Computed values

r2SCAN+rVV10 run on α-cristobalite SiO2(101) with 4.9 single silanols per nm², C atom (in C16H41HfN4; bonded to 3 H and C; 2.5 Å above the adsorbate-free surface's top heavy atom) of reacted Hf(NEt2)4 (turned into C16H41HfN4 (with H from the slab, on O)), coverage 0.61 per nm² (remark: other products may be lower) finished: d(C–H) = 1.09 angstrom, bond distance R(C–C) = 1.52 angstrom
r2SCAN+rVV10 run on clean Ru(0001) surface, C atom (in C14H16Ru; bonded to H, 2 C and Ru; one of 5 alike) of reacted Ru(EtCp)2 (split into C14H16Ru (on Ru) and 2 × H (on Ru)), coverage 0.99 per nm² (remark: other products may be lower) finished: d(C–H) = 1.09 angstrom, lower end of the C–C bond-length range = 1.42 angstrom, longest C–C bond length = 1.46 angstrom, d(C–Ru) = 2.21 angstrom, height along the surface normal, measured from the adsorbate-free slab's topmost heavy atom = 2.6 angstrom
r2SCAN+rVV10 run on Si(100)-(2×1), with one OH and one H on each dimer, and every OH on the same side of the row, C atom (in C3H6O2; bonded to 2 H and 2 C) of reacted EtCOOH (inserted into a surface Si-Si bond), coverage 0.85 per nm² (remark: other products may be lower) finished: d(C–H) = 1.10 angstrom, bond distance R(C–C) = 1.52 angstrom, height along the surface normal, measured from the adsorbate-free slab's topmost heavy atom = 1.4 angstrom